Calculated properties

Pt5Pd in P4/mmm
functional: r2SCAN meta-GGA
density of states within about 0.2 eV of the Fermi energy: 1.719 states/eV per atom
polarization-averaged intraband plasma energy: 7.634 eV
in-plane Drude plasma frequency: 7.832 eV
ħω_p,c: 7.223 eV
mean ρ_0 × λ over crystal directions: 4.349 10⁻¹⁶ Ω m²
basal-plane ρλ: 4.045 10⁻¹⁶ Ω m²

YInO2S in P4mm
functional: DFT (PBEsol)
V/N: 17 Å³ per atom

Pb3CdS2Se2 in R-3m
functional: HISS+SOC
calculated VBM–CBM gap: 0.7 eV

Cd4Cu4As3P in I4mm, in the unit cell of Mg4Cu4As3P
functional: HISS
calculated VBM–CBM gap: 0.0 eV

Zr2Cd in I4/mmm
functional: DFT (PBEsol)
remark: without LO-TO splitting
ω_max(Γ): 183 cm-1

CdZn4Te5 in P3m1, under biaxial strain of +1% in the (0001) plane
functional: DFT (PBEsol)
remark: without LO-TO splitting
ω_max(Γ): 197 cm-1

Ta2GaC in R3m
functional: DFT (PBEsol)
electrical resistivity at 300 K: 16 μΩ-cm

HgBiP in P3m1
functional: DFT-LDA
density of states within about 0.2 eV of the Fermi energy: 0.334 states/eV per atom

KLuSe2 in P-3m1, +2% biaxial (10-10) strain at constant perpendicular cell length
functional: r2SCAN meta-GGA
static dielectric constant κ: 12

Mg3ZnO4 in R-3m, -1.6% uniaxial strain along [1-100]
functional: r2SCAN meta-GGA
length of lattice vector c: 29.26 Å
density: 4.523 g/cm3
average nearest-neighbor distance ⟨d_NN⟩: 2.077 Å
shortest Zn–neighbor distance in the first coordination shell: 2.107 Å
maximum first-shell Zn–neighbour separation r_max: 2.143 Å
average transverse strain: 0.358 %

CsScTe2 in C2/c
functional: HSE06 hybrid DFT
V/N: 47 Å³ per atom

In2Al3As5 in I-4m2, under an applied pressure of 1 GPa
functional: MACE-MPA-0+D3(BJ) (machine-learned potential)
softest optical mode frequency at q = 0 (negative if unstable): 48.52 cm-1

TaPd2 in Immm
functional: DFT-LDA
softest optical mode frequency at q = 0 (negative if unstable): 124.5 cm-1

HfPdCuSn in F-43m
functional: BLYP
softest optical mode frequency at q = 0 (negative if unstable): 96.37 cm-1

Rb2AuCl in P4/mmm
functional: DFT (PBEsol)
θ_D from elastic constants: 148.4 K

BaCa5HfO8 in Immm
functional: DFT (PBEsol)
incompressibility: 101 GPa

Si in P21/m
functional: r2SCAN meta-GGA
softest optical mode frequency at q = 0 (negative if unstable): 90.80 cm-1

CaMg2As2O8 in P-3
functional: r2SCAN meta-GGA
density: 3.207 g/cm3
average nearest-neighbor distance ⟨d_NN⟩: 1.764 Å
unit-cell parameter a: 5.348 Å
length of lattice vector c: 7.661 Å
avg. NN distance at the As site (4 neighbors): 1.685 Å

PbSi3C3Sn in Pm, under biaxial strain of -1% in the (001) plane
functional: r2SCAN+rVV10
density of states within about 0.2 eV of the Fermi energy: 0.284 states/eV per atom
strain energy per atom: 2.622 meV/atom
mean biaxial stress (tension positive): -2.660 GPa

GaAl2B2As5 in R3m
functional: optB88-vdW
V/N: 20 Å³ per atom

Na2PbBr4 in Cmmm
functional: WC
electron effective mass: 0.55 m_e

MgHgZn2S4 in P3m1
functional: r2SCAN meta-GGA
V/N: 22 Å³ per atom

NiAu4 in I4/m
functional: PBEsol+DMFT
largest paramagnetic-state d-shell local moment at long times: 0.460 μ_B
maximum instantaneous local moment of a d shell: 1.010 μ_B
mass enhancement factor: 2.182

SiP in P-3m1, +1% biaxial strain in the (0001) plane
functional: PET-OMat-S+D3(BJ) (machine-learned potential)
strain energy per atom: 2.192 meV/atom
mean biaxial stress (tension positive): 1.826 GPa